Calculated properties

InLu5N6 (C2/m)
functional: HSE06
calculated smallest direct gap: 2.469 eV
hole mass (harmonic mean over directions): 0.405 m_e

C7H4Cl2O (P2_1), under biaxial strain of +3% in the (001) plane, other dimensions fixed
functional: HSE06+D3
calculated smallest direct gap: 3.929 eV
energy relative to the unstrained cell: 0.712 meV/atom
mean in-plane stress, positive in tension: 0.570 GPa